HfCuIr2Co2Al2 (P-4m2) (+3% biaxial strain in the (001) plane) was studied in r²SCAN, where its lattice strain perpendicular to the (001) planes equals -2.851 %.